Simulation summary

B(N) in c-BN (charge 0, spin 1, about Cs symmetry, nucleus: B with 3 N at 1.55 to 1.58 Å and 1 B at 1.59 Å, 1.59 Å from the atom with the most spin) was studied in r2SCAN on HSE06 geometries (remark: the ground state is unsure), where its ¹¹B quadrupolar coupling constant C_Q equals -2.34 MHz and its local spin population from Voronoi analysis equals 0.014 electrons.